Calculated properties

[r2SCAN] Ba2LaCu2NbO8 [I4/mcm]: minimum niobium–oxygen bond distance d_min = 1.96 Å, minimum copper–oxygen bond distance d_min = 1.99 Å, minimum lanthanum–oxygen bond distance d_min = 2.52 Å, minimum barium–oxygen bond distance d_min = 2.83 Å
[r²SCAN+SOC] simmonsite (Na2LiAlF6), hole carriers (remark: The holes are so heavy that they may hop rather than move in bands, which the calculation assumes): Seebeck coefficient S at T = 600 K and doping concentration 1e+18 cm⁻³ = 912 uV/K, Seebeck coefficient S at T = 600 K and doping concentration 1e+19 cm⁻³ = 714 uV/K, Seebeck coefficient S at T = 600 K and doping concentration 1e+20 cm⁻³ = 516 uV/K, Seebeck coefficient S at T = 600 K and doping concentration 1e+21 cm⁻³ = 317 uV/K
[r2SCAN] Sr3Ag2In4 [C2/m]: plasma frequency ωp = 3.3 eV, root mean square electron velocity on the Fermi surface = 0.52 ×10⁶ m/s, electron–phonon coupling-weighted log-average phonon energy ħω_log = 9.0 meV, ħω̄_2 = 11 meV, product λ⟨ω²⟩ of electron-phonon coupling strength and mean-square phonon energy = 39 meV², λ-weighted median phonon energy = 9.3 meV
[HSE06+SOC] BaMg(SO4)2 [R-3], n-type carriers: Seebeck coefficient S at T = 600 K and doping concentration 1e+18 cm⁻³ = -492 uV/K, Seebeck coefficient S at T = 600 K and doping concentration 1e+19 cm⁻³ = -297 uV/K, Seebeck coefficient S at T = 600 K and doping concentration 1e+20 cm⁻³ = -126 uV/K, Seebeck coefficient S at T = 600 K and doping concentration 1e+21 cm⁻³ = -72 uV/K
[HSE06+SOC] CdH10C8O12 [P-1], electrons: Seebeck coefficient S at T = 600 K and doping concentration 1e+18 cm⁻³ = -727 uV/K, Seebeck coefficient S at T = 600 K and doping concentration 1e+19 cm⁻³ = -528 uV/K, Seebeck coefficient S at T = 600 K and doping concentration 1e+20 cm⁻³ = -329 uV/K, Seebeck coefficient S at T = 600 K and doping concentration 1e+21 cm⁻³ = -120 uV/K
[r²SCAN+SOC] Cu2MoO4 [Fd-3m], n-type carriers (remark: The undoped crystal's own electrons and holes change the coefficient by 10 μV/K or more up to 10¹⁹ per cm³ at 900 K, and the second set's often at heavier doping and lower temperature too. Those values hang on the gap, and on giving electrons and holes the same relaxation time. r2SCAN usually makes a gap too narrow. HSE06 gives these bands a gap of 1.94 eV): Seebeck coefficient S at T = 300 K and doping concentration 1e+18 cm⁻³ = -702 uV/K, Seebeck coefficient S at T = 300 K and doping concentration 1e+19 cm⁻³ = -505 uV/K, Seebeck coefficient S at T = 300 K and doping concentration 1e+20 cm⁻³ = -316 uV/K, Seebeck coefficient S at T = 300 K and doping concentration 1e+21 cm⁻³ = -173 uV/K
[r²SCAN+rVV10] bulk Janus 3R-MoSeS: molybdenum phonon band centre = 239 cm⁻¹, selenium phonon band centre = 194 cm⁻¹, sulfur phonon band centre = 313 cm⁻¹
[r²SCAN+rVV10] NiMnFeS3 [P21/m], at 300 K: median group velocity of heat-carrying phonons along the direction of lowest thermal conductivity = 1.5 km/s, median lifetime of phonons carrying heat along the worst-conducting direction = 39 ps
[r²SCAN+rVV10] Cs5GeAs3 [Pnma], at 300 K: Λ_median of heat-carrying phonons = 9.5 nm, median speed of heat-carrying phonons = 1.2 km/s, median phonon lifetime (heat-carrying modes) = 7.1 ps
[r²SCAN+SOC] ordered BeSiAs0.5P1.5 [C2], n-type carriers: (PF/τ)_max (300 K) = 7.3 ×10¹⁰ W/(m K² s), (PF/τ)_max (600 K) = 27 ×10¹⁰ W/(m K² s), (PF/τ)_max (900 K) = 56 ×10¹⁰ W/(m K² s)
[r²SCAN+SOC] Cu2HgSnSe3S [Cm] (remark: The undoped crystal's own electrons and holes change the coefficient by 10 μV/K or more up to 10¹⁹ per cm³ at 300 K, up to 10²⁰ at 600 K and up to 10²⁰ at 900 K, and the second set's often at heavier doping and lower temperature too. Those values, of which some even have their sign reversed, hang on the gap, and on giving electrons and holes the same relaxation time. r2SCAN can close a real gap. HSE06 gives these bands a gap of 0.40 eV): intrinsic carrier density at 300 K = 3e+18 cm^-3, intrinsic carrier density at 600 K = 1.2e+19 cm^-3, intrinsic carrier density at 900 K = 3.2e+19 cm^-3
[r2SCAN] YBO2Te [Cmc21]: elastic stiffness C44 = 36.5 GPa, elastic stiffness C55 = 15.2 GPa, elastic stiffness C66 = 1.6 GPa